First-principles data

| crystal | theory | remark | electronic permittivity of the film along the normal |
|---|---|---|---|
| Pca21 ZrO2(210) on P63/mmc Ti(0001) | r2SCAN+rVV10 | this method missed its lab check | 5.01 |
| Au (111) covered by Si2N2O (010) | r2SCAN+rVV10 | this method missed its lab check | 3.28 |
| Pd (110) covered by CaF2 (110) | r2SCAN+rVV10 | this method missed its lab check | 2.21 |
| bcc W (111) covered by rhombohedral Ga2O3 (0001) | r2SCAN+rVV10 | this method missed its lab check | 3.99 |
| WSi2 (101) covered by BaZrO3 (100) | r2SCAN+rVV10 | this method missed its lab check | 4.52 |
| tetragonal MoO2 (001) covered by ferroelectric orthorhombic HfO2 (100) | r2SCAN+rVV10 | this method missed its lab check | 4.63 |
| Au (100) covered by orthorhombic SrZrO3 (010) | r2SCAN+rVV10 | this method missed its lab check | 4.25 |
| RuAl (100) covered by MgO (100) | r2SCAN+rVV10 | this method missed its lab check | 3.02 |
| P41212 TeO2(101) on P63/mmc Co(10-11) | r2SCAN+rVV10 | this method missed its lab check | 5.22 |
| R-3c Al2O3(0001) on Im-3m Nb(111) | r2SCAN+rVV10 | this method missed its lab check | 3.09 |
| FeCo (110) covered by SrF2 (110) | r2SCAN+rVV10 | this method missed its lab check | 2.18 |
| Ru (10-11) covered by LaLuO3 (111) | r2SCAN+rVV10 | this method missed its lab check | 4.44 |
| Fm-3m HfO2(110), distorted by relaxation, on Pm-3m FeCo(110) | r2SCAN+rVV10 | this method missed its lab check | 4.56 |
| Fd-3m La2Hf2O7(110) on Fm-3m Au(111) | r2SCAN+rVV10 | this method missed its lab check | 4.33 |
| Ge (100) covered by epitaxial BaTiO3, with 0 added O atoms | r2SCAN+rVV10 | carriers leaked into the film; not checked against measurements | 5.72 |
| NiAl (110) covered by LaScO3 (100) | r2SCAN+rVV10 | this method missed its lab check | 4.65 |
| P42/mnm MgF2(100) on P42/mnm RuO2(100) | r2SCAN+rVV10 | this method missed its lab check | 1.96 |
| TiN (100) covered by SiO2 (001) (P4_12_12) | r2SCAN+rVV10 | this method missed its lab check | 2.25 |
| TiAl (110) covered by LaOF (001) | r2SCAN+rVV10 | this method missed its lab check | 3.15 |
| Mo (110) covered by YF3 (010) | r2SCAN+rVV10 | this method missed its lab check | 2.59 |
| Nb (100) covered by rhombohedral Ga2O3 (01-12) | r2SCAN+rVV10 | this method missed its lab check | 4.04 |
| Ir (111) covered by Ta2O5 (100) | r2SCAN+rVV10 | this method missed its lab check | 5.12 |
| Ta (110) covered by LaScO3 (100) | r2SCAN+rVV10 | carriers leaked into the film; this method missed its lab check | 4.65 |
| WC (10-10) covered by cubic C (100) | r2SCAN+rVV10 | this method missed its lab check | 5.80 |
| CoSi2 (110) covered by tetragonal ZrO2 (100) (distorted by relaxation), which rearranged | r2SCAN+rVV10 | this method missed its lab check | 5.27 |
| WN (0001) covered by cubic C (111) | r2SCAN+rVV10 | this method missed its lab check | 5.93 |
| monolayer HfS2 covered by cubic ZrO2 (111) | r2SCAN+rVV10 | this method missed its lab check | 5.34 |
| Rh (110) covered by YScO3 (100) | r2SCAN+rVV10 | this method missed its lab check | 4.43 |
| Ag (110) covered by SrF2 (110) | r2SCAN+rVV10 | this method missed its lab check | 2.18 |
| graphene covered by tetragonal ZrO2 (101) | r2SCAN+rVV10 | this method missed its lab check | 5.11 |
| Al (110) covered by LaLuO3 (100) | r2SCAN+rVV10 | this method missed its lab check | 4.44 |
| Nb (100) covered by YOF (0001) | r2SCAN+rVV10 | this method missed its lab check | 3.11 |